DFT results

triclinic C15H14BrCuN3O2 (#2) | r2SCAN+rVV10 shifted to the HSE06 gap | refractive index at 589 nm (at 33° from a): 1.62 | refractive index at 589 nm (at 32° from b): 1.73 | refractive index at 589 nm (at 26° from c): 1.88
cubic Np3AgK4O12 (#229) | r2SCAN+U | energy of formation: -2.5 eV/atom
rhombohedral ordered Hf0.75Ti0.25Al2 (#160) | r2SCAN meta-GGA | elastic constant (C11): 265 GPa | elastic constant (C12): 54.1 GPa | elastic constant (C13): 58.8 GPa | elastic constant (C33): 262 GPa | elastic constant (C44): 110 GPa | elastic constant (C14): 6.6 GPa
PdPtCu2 (Fm-3m) | r2SCAN meta-GGA | states at the Fermi level per eV per atom of its element (Pd 4d): 1.01 | states at the Fermi level per eV per atom of its element (Pt 5d): 1.29 | states at the Fermi level per eV per atom of its element (Cu 3d): 0.64
Mg6NiIn2 (P-62m) | r2SCAN meta-GGA | interband ε2 (3 eV): 9.0 | interband ε2 (5 eV): 1.9
tetragonal Ir4TiLa2Ge3 (#115) | r2SCAN meta-GGA | plasma frequency: 2.75 eV | rms Fermi velocity: 3.34 ×10⁵ m/s | resistivity times mean free path: 23.2 ×10⁻¹⁶ Ω m² | lowest plasma frequency: 1.67 eV | highest plasma frequency: 3.16 eV | resistivity times mean free path along best axis: 17.8 ×10⁻¹⁶ Ω m²
tetragonal RhRuSrAs2 (#119) | r2SCAN meta-GGA | reflectance (450 nm): 42 % | reflectance (550 nm): 44 % | reflectance (633 nm): 47 % | reflectance (650 nm): 47 %
rhombohedral ZnPd4Mg2Y (#166) | r2SCAN meta-GGA | volume: 17 Å³/atom
TaO(PO4) (Cc) | r2SCAN meta-GGA | electron mass (at 3° from [101]): 0.48 m_e | electron mass (at 3° from [10−1]): 1.4 m_e | electron mass (along b): 6.6 m_e
monoclinic Zn4CuNi (#12) | r2SCAN meta-GGA | quadrupole coupling size (Cu): 7.61 MHz | highest NQR line (Cu): 3.81 MHz
triclinic TcTlCl4 (#2) | r2SCAN+rVV10 | net moment: 0.0 μB/atom
orthorhombic V4Y3DyO16 (#21) | r2SCAN meta-GGA | distance to the next valence band: 0.03 eV
SrGaF6 (R-3m) | r2SCAN meta-GGA | site moments (F): 0.16 μB
Bi2NiInO6 (Pc) | r2SCAN+U | quadrupole coupling size (In): 92.0 MHz | highest NQR line (In): 15.0 MHz
monoclinic InCa4Ge (#15) | r2SCAN meta-GGA | states at the Fermi level: 0.22 per eV per atom
cubic RuKFr2F6 (#225) | r2SCAN meta-GGA | effective density of valence states at 300 K: 3e+21 per cm³ | distance to the next valence band of its spin: 0.00 eV | distance to the valence top of the other spin: 0.37 eV